Computed values

r²SCAN+rVV10 gives a NiAl (110) coating on ZrSiO4 (100) (zircon type) an interface distance d_int of 1.88 Å.

r2SCAN predicts that Ni3Si on Si (001), with Te segregation has an interfacial energy σ of 0.95 J/m^2.

r²SCAN+rVV10 predicts that an Au (001) coating on Li2SiO3 (100) (lithium metasilicate type) has an interface distance d_int of 2.56 Å.

r²SCAN+rVV10 predicts that the rhombohedral As (0001)/tetragonal HgCdTe2 (001) [zincblende (100)] interface has a d_min (film–substrate) of 3.07 Å and an interfacial dipole shift of 0.04 eV.

HSE06 predicts that P-4m2 InGaP2(100) [zincblende (110)] on P-4m2 InGaAs2(112) [zincblende (110)], fit 3 (remark: not checked against measurements) has a valence band lineup (InGaP2 measured from InGaAs2) of -0.49 eV and a conduction band lineup (InGaP2 measured from InGaAs2) of 0.71 eV.

r²SCAN+rVV10 gives the body-centered cubic V (100)/Cu3Au-type NbIr3 (100) interface a separation work of 5.47 J/m^2, a d_min (film–substrate) of 2.39 Å and a ΔΦ (V relative to NbIr3) of -1.29 eV.

HSE06 with spin–orbit coupling predicts that an InAlSb (In fraction 0.5)/InAsSb (Sb fraction 0.5) heterostructure (substrate: InAs0.3125Sb0.6875(001)) (remark: a layer has next to no gap) has a conduction band lineup (InAs0.5Sb0.5 measured from In0.5Al0.5Sb) of -0.944 eV, a valence band lineup (In0.5Al0.5Sb measured from InAs0.5Sb0.5) of -0.019 eV, a theoretical Eg(In0.5Al0.5Sb) of 0.928 eV and a theoretical Eg(InAs0.5Sb0.5) of -0.035 eV.

r²SCAN+rVV10 with HSE06 band edges predicts that I4/mmm NbPd3(101) on P-3m1 HfS2(0001) (remark: this method failed a lab check: a barrier's change between two metals on one substrate) has a barrier height ΦBn of 0.30 eV and a barrier height ΦBp of 1.54 eV.

HSE06 with spin–orbit coupling predicts that a HgMgSe (Hg fraction 0.125)/ZnSeTe (Te fraction 0.75) heterostructure (substrate: MgS0.0625Se0.9375(001)) has a conduction band lineup (ZnSe0.25Te0.75 measured from Hg0.125Mg0.875Se) of 0.554 eV, a valence band lineup (Hg0.125Mg0.875Se measured from ZnSe0.25Te0.75) of -1.324 eV, a theoretical Eg(Hg0.125Mg0.875Se) of 2.633 eV and a theoretical Eg(ZnSe0.25Te0.75) of 1.863 eV.

r²SCAN with HSE06 band edges predicts that TaNi2 on ZnO (000-1) (remark: this method failed its lab check) has a barrier height ΦBn of 0.30 eV and a barrier height ΦBp of 2.20 eV.

r2SCAN gives ZrRh3 on 4H-SiC (000-1) an interfacial energy σ of 0.66 J/m^2.

r²SCAN with HSE06 band edges gives ZrN on Ga2AsP (110) (remark: this method failed a lab check: a barrier's change between two contacts on one III–V crystal; this method failed a lab check: a barrier's change between two nitrides or other such compounds on Si or Ge) a barrier height ΦBn of 0.94 eV and a barrier height ΦBp of 0.86 eV.

r²SCAN+rVV10 gives P63/mmc TiSe(10-10) on Pm-3m NiAl(110) a separation work of 1.31 J/m^2, a d_min (film–substrate) of 2.35 Å and a ΔΦ (TiSe relative to NiAl) of -1.01 eV.

r²SCAN with HSE06 band edges predicts that NbCo2 on ZnO (0001) (remark: this method failed its lab check) has a barrier height ΦBn of -1.12 eV and a barrier height ΦBp of 3.62 eV.

dielectric-dependent PBE0 predicts that a 4H-SiC channel with a Hf0.5Y0.5O1.07N0.46 dielectric (remark: a learned potential made the glass) has a theoretical forbidden gap width of the dielectric of 4.177 eV.

r²SCAN+rVV10 predicts that Na(110) on Ta-ended TaN(10−12) (tungsten carbide structure) has an ideal work of separation (W_sep) of 1.40 J/m^2, a min(W_sep, 2γ_metal) of 0.53 J/m^2, a Young–Dupré contact angle of 0 deg and an interface distance d_int of 2.42 Å.